## Sn3Ge5 in P-4m2, +1.5% biaxial strain in the (110) plane
GFN1-xTB (tight binding) results
remark: without LO-TO splitting
top zone-centre optical mode: 229 cm-1

## Li2ZnSnTe4 in I-42m
r2SCAN results
remark: without LO-TO splitting
top zone-centre optical mode: 327 cm-1

## K3AuO2 in Ibam, on the lattice of K3AgO2
PBEsol results
remark: without LO-TO splitting
top zone-centre optical mode: 489 cm-1

## HfTa2Pt2S10 in C2/m, +1.5% biaxial strain in the (100) plane
r²SCAN+D3(BJ) results
remark: without LO-TO splitting
top zone-centre optical mode: 374 cm-1

## Zn2PSe4 in I-42m
PBEsol results
remark: without LO-TO splitting
top zone-centre optical mode: 296 cm-1

## GaS in Fmm2
r²SCAN+D3(BJ) results
remark: without LO-TO splitting
top zone-centre optical mode: 367 cm-1
expt.: GaS (β, P63/mmc): highest zone-centre phonon 360.7 cm⁻¹ (298 K, A1g mode, Raman)

## BiInSb2S6 in Cm, at 4 GPa
rVV10 results
remark: without LO-TO splitting
top zone-centre optical mode: 292 cm-1

## D1a MoNi4
r2SCAN results
remark: without LO-TO splitting
top zone-centre optical mode: 261 cm-1

## Ga3BP3Bi in Amm2
r²SCAN+D3(BJ) results
remark: without LO-TO splitting
top zone-centre optical mode: 635 cm-1

## Ag2HgGeS4 in I-4
PBEsol results
remark: without LO-TO splitting
top zone-centre optical mode: 351 cm-1

## ZnGaAlS2O2 in C2, +2% biaxial strain in the (001) plane
HSE06 results
remark: without LO-TO splitting
top zone-centre optical mode: 690 cm-1

## ZrTiFe4 in F-43m
PBEsol results
remark: doubtful; without LO-TO splitting
top zone-centre optical mode: 378 cm-1